## bare, unpassivated (10$\bar{1}$0) AlN, surface N atom (bonded to 3 Al, and to C of the adsorbate; 0.3 Å below the adsorbate-free surface's top heavy atom) beside intact adsorbed CO2, surface coverage 1.08 nm⁻²
r²SCAN+rVV10 results
d$_{min}$(N–Al): 1.88 angstrom
maximum N–Al bond length: 1.90 angstrom
surface–adsorbate N–C bond length: 1.38 angstrom